{"formula": "single aluminum adatom on molybdenum (110) subjected to 3% in-plane biaxial compression", "xc": "r2SCAN+rVV10", "d_TS(ad–Mo), shortest, lowest-barrier hop [Å]": 2.54, "height h at the TS of the most favorable hop, above the top atom of the clean surface [Å]": 2.08, "net atomic charge from Bader analysis at the saddle of the easiest hop [e]": 0.62, "absolute Hirshfeld spin moment of the adatom at the saddle point of the easiest hop [μB]": 0.00}